Computed values

We ran HSEsol on SmBi₂TiNbO₉ (P2₁, #4) and found that its volume per atom is 13 Å^3/atom.
We ran r2SCAN+U on Ra2MnTiO5 (Ima2) and found that its volume per atom is 16 Å^3/atom.
When Sm4IrTl (F-43m) is calculated with DFT (r2SCAN), the electrical resistivity of a square nanowire 8 nm wide at 300 K (r2SCAN) is 270.9 uOhm cm.
When Ti₈ON₃(112) (Cmmm, #65) is calculated with DFT (r2SCAN), the E_vac − E_F is 3.1 eV.
When NaCl-type zinc(II) selenide is calculated with DFT (r2SCAN), the magnetic moment per atom is 0.0 μB per atom.
We ran vdW-DF-cx on Ba₄Te₂I₃ (P3̄m1, #164) and found that its mass density is 4.95 g/cm^3, its formation energy ΔE_cp relative to the most competing phases is 50 meV per atom and its electronic DOS g(E_F) is 0.21 per eV per atom.
We ran HSE06 with spin-orbit coupling on BiGaO₃ (Pcca, #54) and found that its offset of the lowest direct bandgap above the fundamental bandgap (HSE06 hybrid functional with spin–orbit interaction) is 0.07 eV and its decrease in the HSE06 bandgap on including SOC is 0.19 eV.
When Pd5Se (C2/m) is calculated with DFT (r2SCAN), the compression modulus is 157 GPa.
We ran the Bethe-Salpeter equation for an X-ray absorption spectrum (on r2SCAN's bands) on Lu(OH)₂Cl (P2₁/m, #11) and found that its BSE absorption cross-section at the first Cl K-edge peak is 0.24 Mb.
When AgCd₂AlS₄ (I4̄2m, #121) is calculated with DFT (r2SCAN), the formation enthalpy is -0.9 eV/atom.
We ran phonons alone in r2SCAN, at 300 K on niobium indium carbide MAX phase and found that its electron mean free path λ (300 K) is 6.6 nm and its phonon-limited electrical resistivity at 300 K is 24.16 uOhm cm.
We ran G0W0@r2SCAN (with r2SCAN's spin-orbit coupling added) on Cd5SeS4 (R3m) and found that its computed G0W0+SOC direct band gap is 1.89 eV and its computed minimum direct gap minus fundamental gap from G0W0 with spin-orbit coupling is 0.00 eV.
When Mg₂HgTe₃ (Imm2, #44) (temperature: 300, mass of: Hg, mass: 112.4) is calculated with Boltzmann equation in r2SCAN+rVV10, with Hg's mass set to 112.4, the relative coherence contribution to the lattice thermal conductivity at 300 K (BTE, r2SCAN, one element's mass changed) is 3.28 %, the relative weight of four-phonon processes in the scattering of heat-conducting phonons at 300 K after changing the mass of one atomic species (r2SCAN Boltzmann transport) is 27.5 %, the Λ_50 at 300 K (phonon BTE, r2SCAN, mass of one element changed) is 73.2 nm, the a-axis lattice thermal conductivity κ_lat at 300 K with mass substitution on one element (r2SCAN, phonon BTE) is 2.68 W m⁻¹ K⁻¹, the r2SCAN lattice thermal conductivity κ_lat in the b direction at 300 K from the Boltzmann transport equation with one element's mass altered is 1.94 W m⁻¹ K⁻¹ and the phonon thermal conductivity in the c direction at 300 K from the BTE with r2SCAN force constants and one element assigned a different mass is 1.99 W m⁻¹ K⁻¹.
When Na₇Cd₅(110) (C2/m, #12) is calculated with r2SCAN+rVV10 (remark: perhaps lowered by a distortion), the E_surf is 0.4 J/m^2.
When Sc(TeO₃)F (Pnna, #52) is calculated with Boltzmann equation in r2SCAN, the relative coherence contribution to the lattice thermal conductivity at 300 K (BTE, r2SCAN) is 26.85 %, the anisotropy factor κ_lat(max)/κ_lat(min) at T = 300 K from the BTE with the r2SCAN meta-GGA is 1.49, the κ_lat along the lowest-conductivity axis (T = 300 K, BTE, r²SCAN) is 1.94 W m⁻¹ K⁻¹, the average frequency-normalised phonon linewidth at 300 K (Boltzmann transport, r2SCAN) is 2.84 % and the Tr(κ_L)/3 (r2SCAN, T = 300 K) is 2.45 W m⁻¹ K⁻¹.
When Hg₆Tl(100) (P4/mmm, #123) is calculated with DFT (r2SCAN), the E_vac − E_F is 4.0 eV.